{"formula": "Fe13Ge2", "sg": "#12", "xc": "r2SCAN", "compression modulus [GPa]": 167}
{"formula": "CaCu2O4", "sg": "#88", "xc": "r²SCAN+rVV10", "magnetization M [Bohr magnetons per atom]": 0.00}
{"formula": "TbFe4C", "sg": "#191", "xc": "r2SCAN", "volume [A^3/atom]": 12.9}
{"formula": "LiHgBr3", "sg": "#62", "xc": "r²SCAN+rVV10", "volume [A^3/atom]": 27.7}
{"formula": "LiLa2OsO6", "sg": "P21/c", "xc": "r2SCAN", "formation energy from the elements [eV per atom]": -2.72}
{"formula": "β-Nb2N", "sg": "#162", "xc": "r²SCAN+rVV10", "density [g/cm^3]": 8.26, "energy relative to competing phases [meV/atom]": -151, "cohesive energy of the solid [eV per atom]": 7.22, "density of states at the Fermi energy [per eV per atom]": 0.37, "observed": "Nb2N (phase not stated): density = 8.08 g/cm³"}
{"formula": "Ta3NbS6", "sg": "P6322", "xc": "r2SCAN", "calculated electronic band gap [eV]": 0.19}
{"formula": "Zn3TeSe2", "sg": "#9", "xc": "AMSET without the carriers' screening of phonons (r²SCAN's bands fitted to HSE06's, with spin-orbit coupling)", "Fröhlich scattering fraction for holes in the impurity-free crystal at 600 K [%]": 95, "ratio of the maximum p-type power factor along the best axis to the worst-axis power factor at the same carrier concentration (AMSET, 600 K)": 1.4, "p-type PF_max (AMSET, best axis, 600 K) [μW/(cm K²)]": 12.2, "p-type conductivity at p = 10¹⁹ cm⁻³ and 600 K (AMSET) [S/cm]": 26, "hole mobility at p = 10¹⁹ cm⁻³ and 600 K (AMSET) [cm² V⁻¹ s⁻¹]": 16}
{"formula": "ilmenite-type ZnTiO3", "sg": "R-3", "xc": "Boltzmann equation in r²SCAN", "ratio of coherence conductivity κ_c to total lattice thermal conductivity κ_L at 300 K (BTE with the r2SCAN functional) [%]": 9.06, "lattice thermal conductivity anisotropy ratio κ_max/κ_min at 300 K (BTE, r2SCAN)": 1.22, "lattice thermal conductivity along the least conductive direction at 300 K (BTE, r2SCAN) [W/mK]": 5.35, "r2SCAN Boltzmann-equation mean phonon linewidth relative to frequency at 300 K [%]": 3.19, "mean phonon thermal conductivity at 300 K calculated with the r2SCAN functional [W/mK]": 6.1}
{"formula": "Sr2Bi2Te5", "sg": "P-3m1", "xc": "r²SCAN+rVV10", "formation energy from the elements [eV per atom]": -1.02}
{"formula": "Li2Ge2O5", "sg": "Ccc2", "xc": "HSE06", "magnetization M [Bohr magnetons per atom]": 0.00}
{"formula": "(11-20)-oriented LiSr4In3 surface", "sg": "#166", "xc": "r²SCAN+rVV10", "γ_surf [J/m^2]": 0.66}
{"formula": "Cu2WO4", "sg": "#2", "xc": "r2SCAN", "highest principal lattice thermal conductivity (LTC) at 300 K from an r2SCAN phonon BTE calculation [W/mK]": 1.68}
{"formula": "Ag2MgGeO4", "sg": "#82", "xc": "r2SCAN", "volume [A^3/atom]": 13.7}
{"formula": "BaY2Te4", "sg": "#62", "xc": "r²SCAN+rVV10", "BTE-calculated LTC along the a axis at 300 K using r2SCAN [W/mK]": 1.19, "component of the lattice thermal conductivity tensor along b at 300 K (DFT-r2SCAN, BTE) [W/mK]": 2.80, "r2SCAN BTE lattice thermal conductivity along c at 300 K [W/mK]": 1.38, "phonon mean free path at 50% cumulative lattice thermal conductivity at 300 K (BTE, r2SCAN) [nm]": 22.6, "average lattice thermal conductivity κ_L at 300 K without isotope scattering (Boltzmann transport equation, r2SCAN) [W/mK]": 1.81, "fractional four-phonon contribution to the inverse lifetime of heat-carrying phonons at 300 K from Boltzmann transport theory at the r2SCAN level [%]": 8.5}
{"formula": "Ba3Ga4O9", "sg": "P-1", "xc": "r²SCAN+rVV10", "volume [A^3/atom]": 16.5}
{"formula": "CsMnVF6", "sg": "#74", "xc": "r²SCAN+U", "volume [A^3/atom]": 16.6}
{"formula": "NaScSnO4", "sg": "#26", "xc": "HSEsol", "high-frequency dielectric constant": 3.58, "frequency of the lowest-lying optic mode at the zone centre [cm-1]": 75, "highest optical phonon frequency for q → 0 including the nonanalytic term [cm-1]": 746}
{"formula": "Ni2Ge", "sg": "P63/mmc", "case": "(10-13) surface, no spin", "xc": "r2SCAN", "WF [eV]": 4.69}
{"formula": "(10-10)-oriented Hf3InC2 MAX phase surface", "xc": "r2SCAN", "WF [eV]": 3.70}
{"formula": "InAl7As8", "sg": "#216", "xc": "r²SCAN+rVV10", "magnetization M [Bohr magnetons per atom]": 0.00}
{"formula": "ThCu3", "sg": "#63", "xc": "r2SCAN", "volume [A^3/atom]": 16.9}
{"formula": "La2NiOsO6", "sg": "#148", "xc": "Meep, on r²SCAN with the gap of HSE06", "dense L/S contrast of the mask [%]": 99.9, "mask-induced best-focus difference between two pitches [nm]": 14.5}
{"formula": "CaTi2SnO6", "sg": "Pmn21", "xc": "r2SCAN", "density [g/cm^3]": 4.87, "energy relative to competing phases [meV/atom]": 97, "cohesive energy of the solid [eV per atom]": 6.09}